Simulation summary

crystal  space group  system  functional  result
ordered Zr₀.₅Ti₀.₅Fe₂Zn₂₀  F4̄3m  -  HSE06  average DOS within approximately ±0.4 eV of the Fermi level 0.256 states/eV per atom; alloy formation enthalpy from the Fd3̄m parent compounds ZrFe₂Zn₂₀ and TiFe₂Zn₂₀ -0.130 meV per atom
zirconium silicide (Zr₂Si)  I4/mcm  -  r²SCAN  average DOS within approximately ±0.4 eV of the Fermi level 0.498 states/eV per atom
Nb-Co-Rh compound Nb₃Co₂Rh  Cm  -  GAM  average DOS within approximately ±0.4 eV of the Fermi level 1.126 states/eV per atom
B₃N₂As  P3m1  neutral nitrogen-site vacancy (site 3 of 4), 48-atom host supercell  GGA-PBEsol  average DOS within approximately ±0.4 eV of the Fermi level 0.089 states/eV per atom